formula	symmetry	case	functional	remark	average electron effective mass [m_e]
monoclinic GeSn2N4	P2_1/m	-	DFT (PBEsol)	-	0.13
monoclinic MgSn4Se3Te2	Cm	-	mBJ	doubtful	0.24
rhombohedral Sb2SSeTe	R3m	-	r2SCAN+D3(BJ)	-	0.54
cubic Sr2ZrPbO6	Fm-3m	-	TASK	-	0.36
monoclinic W4Te3SSe4	Pm	-	r2SCAN meta-GGA	-	0.49
monoclinic InScAl2O6	Cm	-	optB88-vdW	-	0.39
monoclinic Hf2SiGeTe8	Cm	-	rev-vdW-DF2	doubtful: the gap is so narrow that the bands may be inverted	0.32
hexagonal WS2	P6_3/mmc	atomically thin sheet, 2-layer	DFT-LDA	-	0.59
triclinic InGa2Al3As4P2	P1	-	r2SCAN meta-GGA	doubtful	0.12
monoclinic Li12Cl9IBr2	C2/m	-	DFT (PBE)	-	0.45
In4AlGa3O12	R3	-	DFT (PBE)	-	0.19
tetragonal Mg2GeO4	I-42d	-	DFT-LDA	-	0.36
Na6CuAgO4	R-3	-	PBE+U	-	0.68
cubic Cd4S3O	P-43m	-	PBE+D3(BJ)	-	0.08
trigonal Cs2Pb2Sn2O7	P-3	-	DFT (PBE)	-	0.97
monoclinic ordered Mg0.5Zn0.5I2	P2/m	atomically thin sheet, 2-layer	rev-vdW-DF2	-	0.38